Calculated properties

crystal; case; method; remark; E_B of occupied level 19 (numbered from the HOMO, degenerate levels grouped) [eV]; E_B of occupied level 20 (numbered from the HOMO, degenerate levels grouped) [eV]; E_B of occupied level 21 (numbered from the HOMO, degenerate levels grouped) [eV]; E_B of occupied level 22 (numbered from the HOMO, degenerate levels grouped) [eV]; E_B of occupied level 23 (numbered from the HOMO, degenerate levels grouped) [eV]; E_B of occupied level 24 (numbered from the HOMO, degenerate levels grouped) [eV]
gaseous Hf(EtCp)(NMe2)2; name: bis(dimethylamido)(ethylcyclopentadienyl)hafnium; G0W0@ωB97X-D3(BJ)//ωB97X-D3(BJ); not checked against measurements; 17.9; 19.6; 20.3; 22.4; 24.6; 26.7